First-principles data

compound & symmetry & case & theory & remark & result \\
\hline
TiN & Fm-3m & in biaxial tension in (100), equal strains in the plane, free along its normal & DFT (r2SCAN) & past the first instability in r2SCAN & min. phonon freq. (6% biaxial strain, small-supercell q-points, excl. Γ acoustic modes, imaginary if < 0) -1.14 THz; min. phonon freq. (8% biaxial strain, small-supercell q-points, excl. Γ acoustic modes, imaginary if < 0) -2.69 THz; min. phonon freq. (12% biaxial strain, small-supercell q-points, excl. Γ acoustic modes, imaginary if < 0) -3.79 THz \\
MoSi$_2$ & I4/mmm & C11b-type, [100] tensile test with a constant 2 GPa hydrostatic tensile preload, lateral and shear stresses relaxed, stress and strain zeroed at the preload & DFT (r2SCAN) & - & lowest vibrational frequency of a small supercell strained 10% in tension (rigid translations removed, imaginary shown as negative) 3.70 THz; lowest vibrational frequency of a small supercell strained 12.5% in tension (rigid translations removed, imaginary shown as negative) 2.68 THz \\
Si & Fd-3m & in shear on (001) along [100], other stresses relaxed & DFT (r2SCAN) & past the first instability in r2SCAN & minimum phonon frequency over q-points commensurate with a small supercell at a shear strain of 24.5% (excluding acoustic modes at Γ, imaginary given as negative) 3.75 THz \\
Ga$_2$O$_3$ & C2/m & β-gallia-type structure, axes b < c < a, β = 104°, in hydrostatic tension & DFT (r2SCAN) & past the first instability in r2SCAN & min. phonon freq. (4% avg. linear strain, small-supercell q-points, excl. Γ acoustic modes, imaginary if < 0) 2.91 THz; min. phonon freq. (4.5% avg. linear strain, small-supercell q-points, excl. Γ acoustic modes, imaginary if < 0) 2.60 THz \\